DFT results

rhombohedral Cu2YBiO6 (R3); r²SCAN (remark: doubtful; without LO-TO splitting); top optical phonon: 578 cm⁻¹
orthorhombic Ti3Zn2NiInAl2 (Amm2); r²SCAN; density: 6.009 g/cm³; mean distance to the nearest neighbour: 2.553 Å; lattice constant a: 3.075 Å; lattice constant b: 12.59 Å; lattice constant c: 7.165 Å; mean distance from the Zn site to its 11 nearest neighbours: 2.771 Å
trigonal Sn2Ge7Si3 (P3m1), shear strain of +3% between the [1-100] and [11-20] directions; SG4 (remark: without LO-TO splitting); top optical phonon: 445 cm⁻¹
Al2B2As3P (Pm); HSE06; volume: 17.2 Å³ per atom